DFT results

the gas-phase reaction HfCpCl3 + Si(NH2)4 → Hf(NHSi(NH2)3)CpCl2 + HCl, second reactant: a molecular model of an amino group; surface modeled: silicon nitride | ωB97X-D3(BJ) (remark: the new group bends back onto the metal, which a surface may not allow) | r(Hf–N) for the bond formed in the first product: 2.07 angstrom | MBO(Hf–N) for the new bond in the first product: 1.00 | Hirshfeld charge q(Hf) in the first product: 0.57 e
aqueous Hf(OH)3-NHHf(OH)3, before any attack on the bond shown by the dash | B3LYP-D4/C-PCM | distance between the central Hf and the leaving N: 2.059 angstrom
reactant complex of the gas-phase reaction Hf(N(CH3)2)4 + cyclo[NHSiH2NHSiH2] → Hf(NHSiH2NHSiH2N(CH3)2)(N(CH3)2)3, singlet; second reactant: a molecular model of a silazane ring of two Si; surface modeled: silicon nitride | ωB97X-D3(BJ) | Hf–N distance (bond broken in the reaction): 2.33 angstrom | Mayer bond order for the hafnium–nitrogen bond that undergoes cleavage in the reaction: 0.40 | Si–N distance (bond broken in the reaction): 1.73 angstrom | Mayer bond order for the silicon–nitrogen bond that undergoes cleavage in the reaction: 1.15 | r(Hf–N) for the bond made in the reaction: 4.18 angstrom | Mayer bond index of the Hf-N bond that the reaction creates: 0.00
gaseous Hf(NMe2)3(OEt), name: tris(dimethylamido)(ethoxo)hafnium | ωB97X-D3(BJ) | centre-to-ligand Hf–N distance: 2.041 angstrom | interatomic distance d(Hf-O): 1.954 angstrom | N-Hf-N bond angle (min.): 107 degrees | θ_max(N–Hf–N): 109 degrees | θ_N-Hf-O: 111 degrees
transition state of the gas-phase reaction Hf(N(CH3)2)4 + cyclo[NHSiH2NHSiH2] → Hf(cyclo[NSiH2NHSiH2])(N(CH3)2)3 + HN(CH3)2, singlet path; second reactant: a molecular model of a silazane ring of two Si; surface modeled: silicon nitride | ωB97X-D3(BJ) | bond-breaking Hf···N distance: 2.23 angstrom | MBO(Hf–N) for the breaking bond: 0.63 | bond-breaking H···N distance: 1.21 angstrom | MBO(H–N) for the breaking bond: 0.49 | length of the developing hafnium–nitrogen bond: 2.31 angstrom | Mayer's bond order for the nascent hafnium-nitrogen bond: 0.47
second transition state in the aqueous cleavage of the Hf-N bond of Hf(NH2)3-NHHf(NH2)3 (a cluster model of a nitrogen-rich nitride of Hf) by F⁻, 3 further explicit waters, etchant at 1 mol/L, a path on which the metal first binds the new group; at this point: Hf-N breaks | B3LYP-D4/C-PCM | distance between the central Hf and the leaving N: 3.249 angstrom | magnitude of the unstable-mode frequency: 94 cm⁻¹
gaseous Hf(NCO)⁻, triplet, anion of: (isocyanato)hafnium | ωB97X-D3(BJ) | interatomic distance d(Hf-N): 2.142 angstrom
the transition state of the gas-phase reaction Hf(N(CH3)2)3Cp + cyclo[OSiH2OSiH2] → Hf(OSiH2OSiH2N(CH3)2)(N(CH3)2)2Cp, singlet path, step 2 of 2; second reactant: a molecular model of a siloxane ring of two Si; surface modeled: silica | ωB97X-D3(BJ) | Hf–N distance (bond broken in the reaction): 2.32 angstrom | Mayer bond order for the hafnium–nitrogen bond that undergoes cleavage in the reaction: 0.42 | Si–O distance (bond broken in the reaction): 1.96 angstrom | Mayer bond order for the silicon–oxygen bond that undergoes cleavage in the reaction: 0.55 | r(Hf–O) for the bond made in the reaction: 2.19 angstrom | Mayer bond index of the Hf-O bond that the reaction creates: 0.43
second transition state in the aqueous cleavage of the Hf-N bond of Hf(OH)3-NH2 (a cluster model of the oxidised surface of a nitride of Hf) by H2O2 (keeping its O-O bond), 3 further explicit waters, etchant at 1 mol/L, a path on which the metal first binds the new group; at this point: 2 H transfers | B3LYP-D4/C-PCM | distance between the central Hf and the leaving N: 2.389 angstrom | magnitude of the unstable-mode frequency: 1079 cm⁻¹